DFT results

According to transition-state theory on rev-vdW-DF2//r²SCAN+rVV10, tetrakis(dimethylamido)hafnium adsorbed on a full inhibitor layer of hexafluoroacetylacetone (enol) (bound by Hhfac → C5HO2F6* + ½ H2; 2.0 per nm²) on bare W(110) slab (1.48 nm² supercell, gas pressure 10 Pa) (remark: not checked against measurements; with estimated vibrations) has a lg θeq for molecular adsorption at 250 °C, with no reactions considered of -8.0.